Compound	Space group	System	Method	Result
MoIrCo2	P4/mmm	neutral antisite iridium on the molybdenum sublattice (Ir_Mo), 32-atom cell	PBEsol	electronic density of states near the Fermi level (within about 0.4 eV) 1.063 states/eV per atom; spin polarization near E_F 1.88 %; net spin magnetic moment per cell 6.764 μB; largest local magnetic moment (spin contribution) 0.488 μB
(010) ordered Cd0.2Zn0.8S0.4Te0.6 surface	Cm	8.3 Å film	r2SCAN	electron affinity χ 3.42 eV